Simulation summary

Y4AgAu2 (R-3m) / DFT (r2SCAN) / principal EFG component V_zz at the Au site: 4.84 ×10²¹ V/m² / asymmetry parameter of the electric field gradient at Au: 0.00 / magnitude of e²qQ/h at the Au site: 64.0 MHz / highest nuclear quadrupole resonance frequency of gold: 32.0 MHz
Ca8PN4 (F-43m) / DFT (r2SCAN) / volume: 22.5 A^3/atom
ZnGeAsP (R3m) / DFT (r2SCAN) / rms displacement of Zn along c at 298 K: 0.111 Å / √⟨u_⊥c²⟩ of Zn at 298 K: 0.103 Å / rms displacement of Ge along c at 298 K: 0.093 Å / √⟨u_⊥c²⟩ of Ge at 298 K: 0.089 Å / rms displacement of As along c at 298 K: 0.085 Å / √⟨u_⊥c²⟩ of As at 298 K: 0.090 Å
GaN with an a-Nb0.6Si0.4O2.3 overlayer / r2SCAN with hybrid band edges (remark: a learned potential made the glass; this method failed a lab check: barrier for electrons) / conduction band offset (Nb0.6Si0.4O2.3 relative to GaN): 0.966 eV
NaSnN (P6_3mc) / r2SCAN and r2SCAN+rVV10 (remark: signs depend on the cell's orientation) / r33 Pockels coefficient: 0.01 pm/V
ordered HgSn0.5Ge0.5As2 (I-4), 119Sn Mössbauer parameters / r2SCAN+rVV10 / principal EFG component V_zz at the Sn site: -0.57 ×10²¹ V/m²
α-quartz GeO2 (P3_121), F_O–P_Ge / hybrid DFT (HSE06) / E_bind (isolated defects minus complex) for Fermi level at the host's own trapped hole's level: -0.55 eV / E_bind (isolated defects minus complex) for E_F = E_v + E_g/2: -0.55 eV
α-Zn2V2O7 / DFT (r2SCAN) / effective mass of the hole polaron: 6.1 mₑ
BiAsSe3 (R3m), V_As / hybrid DFT (HSE06) (remark: further charges may be stable) / (3+/+) charge transition level above the VBM: 0.19 eV / (3+/+) charge transition level below the CBM: 0.58 eV / (+/3-) charge transition level above the VBM: 0.43 eV / (+/3-) charge transition level below the CBM: 0.34 eV
Ti4NiAu (P4/mmm) / r2SCAN+SOC / magnetocrystalline anisotropy K: -0.012 MJ/m³ / MCA energy: -0.0023 meV per magnetic atom
spinel ZnIn2O4 (Fd-3m), Mn on Zn's site, in the growth that favours it most / r2SCAN with HSE06 band edges (remark: further charges may be stable; Its formation energy is below zero at every Fermi level, so either the crystal takes up this defect in bulk, or a competing phase that would limit it isn't listed) / midgap formation energy: -0.24 eV
SrAuGa (Imm2), 197Au Mössbauer spectrum / DFT (r2SCAN) / electric quadrupole splitting at the gold nucleus: 3.50 mm/s / principal EFG component V_zz at the Au site: 32.9 ×10²¹ V/m² / asymmetry parameter of the electric field gradient at Au: 0.08
Sc6IrGe2 (P-62m) / DFT (r2SCAN) / principal EFG component V_zz at the Ir site: 14.6 ×10²¹ V/m² / asymmetry parameter of the electric field gradient at Ir: 0.00 / magnitude of e²qQ/h at the Ir site: 288 MHz / highest nuclear quadrupole resonance frequency of iridium: 144 MHz
CrCo (Pm-3m) / DFT (r2SCAN) / shear elastic modulus: 133 GPa / elastic modulus: 335 GPa / transverse contraction ratio: 0.26 / ρ: 8.09 g cm⁻³ / bulk modulus (K): 233 GPa / universal anisotropy: 0.67
Ag2Au3Al2 (C2/m) / DFT (r2SCAN) / asymmetry parameter of the electric field gradient at Ag: 0.15
Bi7Nb3O18 (P1), W_Nb, 1a site (0.83, 0.64, 0.79), most favorable growth conditions for the defect / r2SCAN with HSE06 band edges (remark: further charges may be stable) / ΔE_f(q = +1) with the Fermi energy at the VBM: -1.86 eV
Pd3Pt2Au (P4/mmm) / DFT (r2SCAN) / Curie point temperature: 192 K
K3P6N11 (P4_132), K_i / r2SCAN with HSE06 band edges / (+/0) charge transition level below the CBM: 0.30 eV
Pd2Sc2O7 (Fd-3m), holes / HSE06+SOC (remark: The holes are so heavy that they may hop rather than move in bands, which the calculation assumes) / 900 K Seebeck coefficient when doped to 1e+18 carriers per cubic centimeter: 939 uV/K / 900 K Seebeck coefficient when doped to 1e+19 carriers per cubic centimeter: 741 uV/K / 900 K Seebeck coefficient when doped to 1e+20 carriers per cubic centimeter: 542 uV/K / 900 K Seebeck coefficient when doped to 1e+21 carriers per cubic centimeter: 344 uV/K
Cs2AuIF8 (Immm), 197Au Mössbauer parameters / DFT (r2SCAN) / electric quadrupole splitting at the gold nucleus: -1.86 mm/s / principal EFG component V_zz at the Au site: -17.4 ×10²¹ V/m² / asymmetry parameter of the electric field gradient at Au: 0.25
AgIn8 (I4/mmm) / DFT (r2SCAN) / convex hull distance ΔE_hull: 55 meV atom⁻¹
Cr2TiS4 (Cm) / DFT (r2SCAN) / Curie–Weiss temperature: 95 K
Ni2IrZn (Cmmm) / DFT (r2SCAN) / magnitude of e²qQ/h at the Ir site: 32.2 MHz / highest nuclear quadrupole resonance frequency of iridium: 17.3 MHz
glassy Ga40O60, Cu_Ga / hybrid DFT (HSE06) (remark: this method missed its lab check; a learned potential made the glass) / standard deviation over sites of the vertical charge transition level above the VBM, charge 0 to -1: 0.32 eV / standard deviation over sites of the vertical charge transition level above the VBM, charge -1 to 0: 0.18 eV / standard deviation over sites of the vertical charge transition level above the VBM, charge -2 to -1: 0.39 eV
Na2PdP2O7 (C2/c), Pd_Na / r2SCAN with HSE06 band edges (remark: further charges may be stable) / (+/0) charge transition level above the VBM: 1.56 eV / (+/0) charge transition level below the CBM: 2.14 eV / (0/-) charge transition level above the VBM: 3.06 eV / (0/-) charge transition level below the CBM: 0.63 eV
Ag2CdSnSeS3 (Cm) / r2SCAN+rVV10 / Ag a-axis RMS displacement at 298 K: 0.217 Å / square root of the b-axis mean-square displacement of Ag at 298 K: 0.261 Å / rms displacement of Ag along c at 298 K: 0.211 Å / Cd a-axis RMS displacement at 298 K: 0.152 Å / square root of the b-axis mean-square displacement of Cd at 298 K: 0.146 Å / rms displacement of Cd along c at 298 K: 0.168 Å
Sr2Cu2ZnO2S2 (I4/mmm) / r2SCAN+SOC / intrinsic thermopower at 600 K with a scattering rate proportional to the density of states: -1025 uV/K
MnRhSe2 (Pmm2) / r2SCAN+SOC / orbital contribution to the Mn magnetic moment with spins oriented along the c axis: 0.009 Bohr magnetons / orbital magnetic moment of manganese with spins along the b axis: 0.019 Bohr magnetons
Zr2PtCu (Amm2) / DFT (r2SCAN) / density of states at the Fermi level with spin-orbit coupling: 0.68 per eV per atom / cohesion energy calculated with SO coupling: 5.72 eV/atom
gillespite-type CaCrSi4O10, T/K = 300 / r2SCAN+U / lattice thermal conductivity κ_L in the a direction: 2.9 W/m-K / lattice thermal conductivity along [010]: 2.9 W/m-K
Ba3MgIr2O9 (P6_3/mmc) / DFT (r2SCAN) / magnitude of e²qQ/h at the Ir site: 399 MHz / highest nuclear quadrupole resonance frequency of iridium: 200 MHz
Hf2Zr3Fe2 (C2/m) / DFT (r2SCAN) / mean spins by Hirshfeld partitioning (Fe): 1.23 μB